First-principles data

NaAgMgSiO$_4$ (space group Pc, No. 7) by r2SCAN meta-GGA -> volume 12.8 Å³ per atom
calcium ferrite-type CaAl$_2$O$_4$ by HSE06 hybrid DFT -> calculated band gap 6.75 eV
BaTh2C2N6 (space group No. 166) by r2SCAN meta-GGA -> calculated band gap 2.31 eV
ordered Mg$_{2.75}$Zn$_{0.25}$PN (space group P1, No. 1) by a search for surface states (r²SCAN) (remark: may differ on a face or cut of like energy) -> calculated part of the gap that surface states fill 0.26 eV, calculated reach of filled surface states into the gap 0.00 eV, calculated reach of empty surface states into the gap 0.26 eV
KInHfTeSe$_6$ (space group P312, No. 149) by r²SCAN+rVV10 -> shear modulus 14 GPa, Young's modulus 34 GPa
Ga$_4$(OH)$_8$Cl$_3$F (space group P1, No. 1) by derived from HSE06, and from the study of self-trapping (r²SCAN, with the carrier's self-interaction removed), with any spin-orbit correction -> calculated band gap, with any spin-orbit shift, less the depth of the self-trapped hole's level 1.31 eV
Cu$_2$P (space group Fm$\bar{3}$m, No. 225) by revTPSS -> density 6.64 g/cm³, states at Fermi level 0.38 per eV per atom [expt.: Cu2P (phase not stated): density = 6.4 g/cm³]
Mg2Be6Te3Se5 (space group Pm) by r²SCAN+rVV10 -> energy of formation -0.85 eV per atom
monoclinic GaTe (space group C2/m) by r²SCAN+rVV10 -> density 5.38 g/cm³, energy above competing phases -87 meV/atom, cohesive energy 3.18 eV/atom [expt.: density = 5.44 g/cm³ (monoclinic)]
In$_2$(CN$_2$)$_3$ (space group R$\bar{3}$c, No. 167) by HSE06 hybrid DFT -> calculated least direct gap 3.39 eV, calculated band gap with spin-orbit coupling 3.39 eV
Ca$_2$InGaO$_5$ (space group Ima2, No. 46) by r2SCAN meta-GGA -> energy of formation -2.50 eV per atom
PtSn$_2$O$_6$ (space group P4$_2$/mnm, No. 136) by r²SCAN+rVV10 -> net moment 0.00 μB per atom
ScInTe$_2$ (space group R$\bar{3}$m, No. 166), (10$\bar{1}$4) slab by r²SCAN+rVV10 -> surface energy 0.41 J/m²
ThPt12 (space group R-3m) by r2SCAN meta-GGA -> density 18.86 g/cm³, energy above competing phases 14 meV/atom, cohesive energy 6.09 eV/atom, states at Fermi level 0.91 per eV per atom
Ti$_9$SnS$_{16}$ (space group P$\bar{3}$m1, No. 164) by r2SCAN meta-GGA -> density 3.39 g/cm³, cohesive energy 5.06 eV/atom, states at Fermi level 0.486 per eV per atom
NaLi9Pt7As4 (space group P-6) by r²SCAN+rVV10 -> volume 14.9 Å³ per atom
Ba$_4$Ga$_2$O$_7$ (space group P2$_1$/c, No. 14), (010) slab by r2SCAN meta-GGA -> surface energy 0.83 J/m²
KHf$_2$N$_3$ (space group I4/mmm, No. 139) by r2SCAN meta-GGA -> volume 15.3 Å³ per atom
CuP$_{15}$ (space group P2$_1$/c, No. 14) by HSEsol -> energy of formation -0.04 eV per atom
Mn3FeZnAl3 (space group P4mm) by r2SCAN meta-GGA -> shear modulus 78 GPa, Young's modulus 188 GPa
Na$_2$MgNb$_4$O$_8$ (space group P2/m, No. 10) by r2SCAN meta-GGA -> net moment 0.00 μB per atom
BaPbI (space group R$\bar{3}$m, No. 166) by vdW-DF3-opt2 -> calculated band gap of a free layer 0.09 eV
LuTe2 (space group Pnnm) by r2SCAN meta-GGA -> calculated band gap 0.32 eV
Ir$_2$Ga (space group P2/m, No. 10), (20$\bar{1}$) slab by r2SCAN meta-GGA -> work function 5.13 eV